First-principles data

crystal	space group	functional	calculated energy band gap [eV]
InAlAsBi	Cm, #8	r²SCAN+rVV10	0.0